DFT results

crystal	case	method	remark	core-level O 1s binding energy (from the vacuum level of the adsorbate-free surface, calibrated to one measured line) [eV]	core-level O 1s binding-energy shift (relative to the substrate's own line) [eV]	initial-state part of the O 1s shift (relative to the substrate's own line) [eV]	final-state (screening) part of the O 1s shift (relative to the substrate's own line) [eV]
amorphous SiO2 surface at a coverage of 4.1 OH per nm²	O atom (in ClH2OSi; bonded to H and Si; donating an H bond to O) of the adsorbed product of the step O-SiHCl2* + H2O → O-SiHCl(OH)* + HCl (earlier: SiHCl3 binds at O-H and loses Cl as HCl), coverage = 0.69/nm2	r²SCAN ΔSCF on r²SCAN+rVV10 geometries	its lab check passed, but had no case like this; one small patch, and a learned potential made the glass; the surface is metastable, as it has a lower form; the product may have lower forms	538.26	0.06	-0.38	0.44